- amorphous InGaZnO4 generated with a cooling rate of 3 K/ps, O atom (bonded to 2 Ga and 1 Zn; 2.65 Å from the defect) at interstitial H (charge +1; as a hydroxyl; nearest metals Ga at 2.4 Å, In at 2.6 Å, Zn at 2.7 Å, Zn at 2.7 Å and Ga at 2.9 Å): HSE06 on r²SCAN geometries (remark: such values missed their lab check; a learned potential made the glass) nuclear quadrupole coupling constant C_Q of ¹⁷O 5.10 MHz
- hydroxylated α-quartz SiO2(0001) (9.7 geminal silanols/nm²), ordered monolayer of the silanetriol C12H12O3Si (O-H* + R-Si(OH)3 → O-Si(OH)2R* + H2O, R = biphenyl-4-yl): r²SCAN+rVV10 on rev-vdW-DF2 geometries (remark: this kind of calculation missed its lab check; the silanes aren't cross-linked; at one density or more, includes a rearrangement of the surface) grafting density that minimizes the energy per molecule (candidates 3.25 and 4.87) 3.25 molecules/nm²
- Ru(0001), with a quarter layer of O in hcp hollows (2×2), C atom (in C2H6N; bonded to 3 H and N; C-N 1.46 Å) of the adsorbed product of the step SiMe3(NMe2) → SiMe3* + NMe2*, coverage 0.99 per nm²: r²SCAN ΔSCF on r²SCAN+rVV10 geometries (remark: its lab check passed, but had no case like this; the product may have lower forms) C 1s core-level binding energy relative to E_F (calibrated against one experimental peak) 285.32 eV
- gaseous AlFCl2, name: dichlorofluoroaluminium: B2GP-PLYP-D3(BJ)//ωB97X-D3(BJ) (remark: not checked against measurements) electron affinity at the fixed neutral geometry 0.10 eV, adiabatic electron affinity EA_ad 1.20 eV, vertical detachment energy of the anion 2.48 eV